First-principles data

r2SCAN meta-GGA predicts that a Ga atom (bonded to 4 O; 2.44 Å from the defect) at interstitial H (charge -1; as a hydroxyl; nearest metals Ga at 2.4 Å, Ga at 2.5 Å, Ga at 2.6 Å, Ga at 2.6 Å and Ga at 2.9 Å) in amorphous Ga2O3 (remark: such values missed their lab check; a learned potential made the glass; metals trap two of the electrons; includes a lasting rearrangement of the glass) has a ⁷¹Ga quadrupolar coupling constant C_Q of -16.7 MHz and an EFG asymmetry parameter η of 0.83.

LAK on r2SCAN geometries predicts that a Ga atom (bonded to 4 O; 3.98 Å from the defect) at an O vacancy holding one H (charge +1; as H on metal; the missing O was bonded to 1 In and 2 Ga; nearest metals Ga at 1.8 Å, Ga at 1.9 Å, In at 2.4 Å, Ga at 3.2 Å and Ga at 3.5 Å) in a-InGaZnO (In:Ga:Zn = 1:4:1) (remark: such values missed their lab check; a learned potential made the glass) has a ⁷¹Ga quadrupolar coupling constant C_Q of -20.4 MHz.